First-principles data

We ran r²SCAN+rVV10//rev-vdW-DF2 on the decomposition of adsorbed Ru(C6H6)(chd) to adsorbed Ru(C6H6) and adsorbed 1,3-cyclohexadiene on Ru(0001) (chd: 1,3-cyclohexadiene) (remark: the same calculation in rev-vdW-DF2 missed its lab check; the path may rise further; only an estimate, as no saddle converged) and found that its activation energy (E_a) relative to the adsorbed reactant state is 1.58 eV and its apparent activation barrier, referenced to the gas-phase reactant is -0.57 eV.

We ran rev-vdW-DF2 on the dissociation of adsorbed CH3CHCHC into adsorbed CH2CHCHC and H on Mo(110) (remark: this method missed its lab check) and found that its activation energy (E_a) relative to the adsorbed reactant state is 0.49 eV.

We ran RPBE//rev-vdW-DF2 on the reaction CF3C(O)O* → CF3* + CO2* on Ir(211) and found that its activation energy (E_a) relative to the adsorbed reactant state is 2.35 eV.